Q: What does HSE06@PBE give for ZrGe2SiO8 (Cmmm)?
A: The calculated band gap is 4.09 eV.

Task: estimate the HSE06@PBE result for a nanosheet of Al2InTlBr8 (P-1) (number of layers: 2).
Answer: calculated band gap 3.01 eV

Q: What does PBEsol give for anti-PbCl2-type cesium selenide(001) surface (10.7 Å slab)?
A: The calculated band gap is 1.66 eV.

Task: estimate the HSEsol result for In2Ga2As3Sb (Cm) (remark: doubtful: the step to a band edge, which was taken from another method's bands, may not hold here).
Answer: calculated band gap 0.00 eV

Q: What does r2SCAN give for a nanosheet of ordered W0.5Mo0.5AsI?
A: The calculated band gap is 0.00 eV.

Task: estimate the PBE result for ZnNiNb3(110) surface (I4mm) (7.0 Å slab).
Answer: calculated band gap 0.00 eV

Task: estimate the PBE result for Al4CuAu (I422).
Answer: calculated band gap 0.00 eV

Q: What does rev-vdW-DF2 give for PtIrSi2(010) surface (Pmc21) (18.1 Å slab)?
A: The calculated band gap is 0.00 eV.

Q: What does HSE06@PBE give for hexagonal sodium antimonide(0001) surface (P63/mmc) (4.8 Å slab)?
A: The calculated band gap is 1.10 eV.
In the lab, Na3Sb (hexagonal, Na3As type, P63/mmc) shows a band gap of 1.1 eV (n-type).

Task: estimate the PBE+D3(BJ) result for ordered VW0.5Mo0.5S4 (Pmm2).
Answer: calculated band gap 0.00 eV

Task: estimate the r2SCAN result for NbHf4C5(110) surface (I4/mmm) (4.6 Å slab).
Answer: calculated band gap 0.00 eV

Q: What does PBEsol give for CdMg2O3(110) surface (I4/mmm) (4.4 Å slab)?
A: The calculated band gap is 1.40 eV.

Q: What does PBE+D3(BJ) give for a nanosheet of HfSSe (P3m1) (number of layers: 4)?
A: The calculated band gap is 0.59 eV.

Task: estimate the r2SCAN result for MoNb(100) surface (P2/m) (9.3 Å slab).
Answer: calculated band gap 0.00 eV

Task: estimate the rev-vdW-DF2 result for SnCs2Br3Cl3 (Fmm2).
Answer: calculated band gap 1.55 eV

Q: What does r2SCAN give for a nanosheet of antimony telluride (R-3m) (1L)?
A: The calculated band gap is 0.97 eV.
Measurements on bulk Sb2Te3 (rhombohedral, R-3m) find a band gap of 0.3 eV.